Simulation summary

Mo(110) (clean surface), surface Mo atom (bonded to 10 Mo, and to 2 C and O of the adsorbate; 0.1 Å above the adsorbate-free surface's top heavy atom) beside intact adsorbed 2,2,6,6-tetramethyl-3,5-heptanedione (enol), θ = 0.65 nm⁻² by PBEsol ΔSCF on r²SCAN+rVV10 geometries (remark: its lab check passed, but had no case like this) -> Mo 3d5/2 binding energy (referenced to the Fermi level, calibrated to one measured line) 227.75 eV, Mo 3d5/2 chemical shift referenced to the substrate's own Mo 3d5/2 line -0.15 eV
hydroxylated (1̄11) surface of monoclinic HfO₂ with 2.3 terminal and 2.3 bridging OH groups per nm², Mo atom (in MoO2; bonded to 2 O, and to 3 O of the surface) of the adsorbed product of the step O-H* + O-MoO2Cl* → (O)2MoO2* + HCl (earlier: MoO2Cl2 binds at O-H and loses Cl as HCl), θ = 0.76 nm⁻² by HSE06 ΔSCF on r²SCAN+rVV10 geometries (remark: its lab check passed, but had no case like this; its calibration, in a metal, may not carry over; the product may have lower forms; functionals disagree widely; less sure for a transition metal in a compound) -> Mo 3d5/2 binding energy (referenced to the vacuum level of the adsorbate-free surface, calibrated to one measured line) 237.77 eV